DFT results

r2SCAN+SOC run on hexagonal Cu7P12S9Cl7 in P63mc finished: valence-band spin-splitting energy = 0.00 meV, magnitude of the conduction-band spin splitting = 0.00 meV
r2SCAN run on tetragonal La2Pd3PtSn4 in P-4m2 finished: Pd–Sn nearest-neighbor distance = 2.61 angstrom, Pt–Sn nearest-neighbor distance = 2.67 angstrom, La–Pd nearest-neighbor distance = 3.46 angstrom